Calculated properties

thermal ALD of ruthenium on (10-11)-oriented ruthenium by successive exposures to [Ru(η⁴-2,3-dimethylbutadiene)(CO)3], O3 and H2, doses: 10 Pa for 2 s then 100 Pa for 10 s then 100 Pa for 10 s, with 5 s purges, dmbd: 2,3-dimethylbutadiene by a mean-field microkinetic model on optB88-vdW//rev-vdW-DF2 (worse than guessing on published processes) (remark: this model missed its lab check; the precursor already loosens a ligand as it lands; the model has no sink for the precursor's carbon, so any that stays limits growth; saturation is unsure, as dense layers rebuild the surface; self-limited growth) -> net Ru GPC at 100 °C 1.5 atoms/nm², net Ru GPC at 300 °C 2.8 atoms/nm², net Ru GPC at 400 °C 3.5 atoms/nm²
thermal ALD of RuAl on Al-terminated RuAl(100) from Ru(acac)2(CO)2, then Al(CH3)3, then H2, doses: 10 Pa for 2 s then 100 Pa for 10 s then 100 Pa for 10 s, with 5 s purges, acac: acetylacetonate by a mean-field microkinetic model on rev-vdW-DF2 (worse than guessing on published processes) (remark: this model missed its lab check; the precursor already loosens a ligand as it lands; the model has no sink for the precursor's carbon, so any that stays limits growth; saturation is unsure, as dense layers rebuild the surface; the cycles deposit an excess of the co-reactant's metal, with solid Al2O3 favoured; the co-reactant alone keeps depositing its own metal; not yet steady) -> net Ru GPC at 400 °C 0.077 atoms/nm²
RuSi thermal ALD (RuH2(PF3)4/purge/SiH3Cl/purge) on RuSi(110) (CsCl-type, Ru/Si-terminated), doses: 10 Pa for 2 s then 100 Pa for 10 s, with 5 s purges by a mean-field microkinetic model on rev-vdW-DF2 (worse than guessing on published processes) (remark: this model missed its lab check; growth from the precursor alone may be false; saturation is unsure, as dense layers rebuild the surface; unlimited, CVD-like growth from an endless supply of gas, off the film's composition, with solid RuP favoured; not yet steady) -> net Ru GPC at 200 °C 0.77 atoms/nm²